Computed values

Pd3Ni4 (space group R3m); MEAM (force field); C44: 55.93 GPa; polycrystalline Poisson's ratio ν (Hill average): 0.342; polycrystalline longitudinal sound velocity: 5.198 km s⁻¹; speed of sound (shear waves, polycrystal): 2.550 km s⁻¹; Debye temperature from elastic constants: 364.0 K
trigonal Ca3Pd9B2Ge (space group P-3), scandium incorporated on the calcium sublattice (12-fold site), 1 of 9 replaced; SOGGA; density of states within about 0.4 eV of the Fermi energy: 0.339 states/eV per atom